Compound & Symmetry & Case & Theory & K$_0$ [GPa] \\
\hline
IrPd$_3$ & Pm$\bar{3}$m, no. 221 & on the lattice of IrRh3 & PET-OMat-S (machine-learned potential) & 276 \\
Sr$_2$Rh$_2$Ni & Immm, no. 71 & - & PET-OMat-S (machine-learned potential) & 66 \\
BaPtBiO$_6$ & P312, no. 149 & - & SevenNet-0 (machine-learned potential) & 81 \\
NaIn$_3$Sb$_2$Te$_2$ & P$\bar{4}$m2, no. 115 & - & DFT-PBEsol & 30 \\